Calculated properties

MnTiAs (Pnma); r²SCAN; net spin moment 0.69 Bohr magnetons per atom
Cs5PdAs2 (P63/mmc); r²SCAN+rVV10; net spin moment 0.12 Bohr magnetons per atom
TcCePH (P4/nmm); r²SCAN; net spin moment 0.24 Bohr magnetons per atom
ZrAu2 (I4/mmm); r²SCAN; net spin moment 0.00 Bohr magnetons per atom
MoCsCl$_{6}$ (R3m); r²SCAN+U+rVV10; net spin moment 0.12 Bohr magnetons per atom
C$_{17}$H$_{11}$CoN$_{3}$O$_{4}$ (Pc); r²SCAN+rVV10; net spin moment 0.08 Bohr magnetons per atom
FeLiRb$_{2}$H$_{6}$ (P$\bar{3}$m1); r²SCAN; net spin moment 0.00 Bohr magnetons per atom
CaRu2O6 (P-31m); r²SCAN; net spin moment 0.00 Bohr magnetons per atom
C14H10MnN6O4 (Cc); r²SCAN+rVV10; net spin moment 0.00 Bohr magnetons per atom
La12Fe6Ge (Im-3); r²SCAN; net spin moment 0.00 Bohr magnetons per atom
OsRb$_{2}$Cs$_{3}$O$_{6}$ (C2/m); r²SCAN; net spin moment 0.08 Bohr magnetons per atom
Al$_{4}$Zn$_{2}$Ba$_{3}$ (P$\bar{6}$m2); r²SCAN; net spin moment 0.02 Bohr magnetons per atom
WVTa$_{3}$ (C2/m); r²SCAN; net spin moment 0.00 Bohr magnetons per atom
UBiSrO$_{2}$ (I4mm); r²SCAN; net spin moment 0.37 Bohr magnetons per atom
AlFe$_{5}$Ti$_{2}$B$_{2}$ (P4/mbm); r²SCAN; net spin moment 0.46 Bohr magnetons per atom
Sc$_{2}$YAs (Cmcm); r²SCAN; net spin moment 0.00 Bohr magnetons per atom
neptunium(III) bromide (P6$_{3}$/m); r²SCAN+rVV10; net spin moment 0.00 Bohr magnetons per atom
Cu$_{2}$UCeAs$_{2}$O$_{2}$ (P4mm); r²SCAN; net spin moment 0.29 Bohr magnetons per atom
FeMn$_{2}$V (F$\bar{4}$3m); r²SCAN; net spin moment 1.80 Bohr magnetons per atom
Mo$_{4}$GaTe$_{4}$S$_{4}$ (F$\bar{4}$3m); r²SCAN; net spin moment 0.08 Bohr magnetons per atom
CeLaO$_{2}$Se (P3m1); r²SCAN; net spin moment 0.20 Bohr magnetons per atom
PuLi$_{2}$Br$_{6}$ (P$\bar{3}$1m); r²SCAN+rVV10; net spin moment 0.44 Bohr magnetons per atom
Ru$_{2}$CrSr$_{6}$O$_{12}$ (C2/m); r²SCAN+U; net spin moment 0.10 Bohr magnetons per atom
RbCdPuTe3 (Cmcm); r²SCAN+rVV10; net spin moment 0.83 Bohr magnetons per atom
Cu$_{3}$(PO$_{4}$)$_{2}$·H$_{2}$O (C2/c); r²SCAN; net spin moment 0.00 Bohr magnetons per atom
UTlOBr$_{4}$ (C2/m); r²SCAN+rVV10; net spin moment 0.00 Bohr magnetons per atom
Pt$_{8}$CoMn$_{2}$ (C2/m); r²SCAN; net spin moment 0.28 Bohr magnetons per atom
Ir$_{3}$Rh$_{3}$Mn$_{2}$ (Pmmm); r²SCAN; net spin moment 0.00 Bohr magnetons per atom
Rh$_{5}$GdSi$_{3}$ (P6$_{3}$/m); r²SCAN; net spin moment 0.00 Bohr magnetons per atom
BaMoAs$_{2}$O$_{8}$ (P$\bar{3}$); r²SCAN+U; net spin moment 0.00 Bohr magnetons per atom
SnIrNiSc (F$\bar{4}$3m); r²SCAN; net spin moment 0.00 Bohr magnetons per atom
CrMo2S4 (C2/c); r²SCAN; net spin moment 0.00 Bohr magnetons per atom